Simulation summary

NaCl-type InTe(111) deposited on hexagonal BaAgP(11-20), fit 3 by r²SCAN+rVV10 => shortest nearest-neighbor distance across the interface 2.59 angstrom, interface dipole 0.946 eV
Cmcm Fe3Al2Si4(010) on Pnma SrV2O6(001) by r²SCAN+rVV10 => shortest nearest-neighbor distance across the interface 1.64 angstrom, interface dipole -0.605 eV
3C-Ag(100) deposited on cubic GaAs(100), fit 2 by r²SCAN+rVV10 => shortest nearest-neighbor distance across the interface 2.67 angstrom, interface dipole -0.323 eV
cubic ScPt(111) deposited on tetragonal NdOBr(001) by r²SCAN+rVV10 => shortest nearest-neighbor distance across the interface 2.90 angstrom, interface dipole 0.535 eV
hexagonal BaAgSb(10-10) deposited on cubic Si(111) by r²SCAN+rVV10 => shortest nearest-neighbor distance across the interface 2.53 angstrom
Fm-3m Au(100) on P42/mnm CoF2(110) by r²SCAN+rVV10 => shortest nearest-neighbor distance across the interface 2.47 angstrom, interface dipole -0.525 eV
trigonal Ta2C(0001) deposited on tetragonal NaMgAs(001), fit 2 by r²SCAN+rVV10 => shortest nearest-neighbor distance across the interface 2.84 angstrom, interface dipole 2.96 eV
WC-type ZrTe(11-20) deposited on rhombohedral Sb2Te3(0001) by r²SCAN+rVV10 => shortest nearest-neighbor distance across the interface 2.85 angstrom, interface dipole -0.883 eV